Computed values

zinc-blende gallium monoarsenide in No. 216, Ga-site vanadium, charge -1, spin 3/2, about C3v symmetry, nucleus: As with 3 Ga at 2.42 Å and 1 V at 2.50 Å, 2.5 Å from the atom with the most spin by DD-PBE0 on HSE06 geometries -> arsenic-75 quadrupolar coupling constant CQ -112 MHz, Voronoi spin population of the atom -0.005 electrons